DFT results

Crystal; Space group; Case; Method; Remark; Voronoi atomic spin population ρ [electrons]
ordered Hf0.5Zr0.5O2; Pc; W_Hf–V_O, polar orthorhombic phase, Hf and Zr in alternate (001) planes, charge -1, spin 1/2, on the O site with 1 Hf and 2 Zr at a mean 2.11 Å, about C1 symmetry, nucleus: Zr with 6 O at 2.15 to 2.40 Å and 1 W at 2.81 Å, 2.81 Å from the atom with the most spin; PBEsol on HSE06 geometries; "this charge is never the stable one; the ground state is unsure"; 0.013
4H-silicon carbide; P63mc; Cl_C–N_C, 4H polytype, charge +1, spin 1/2, on the hexagonal site of C and the hexagonal site of C, about C1 symmetry, nucleus: C with 4 Si at 1.87 to 1.90 Å, 4.41 Å from the atom with the most spin; r²SCAN on HSE06 geometries; -; 0.015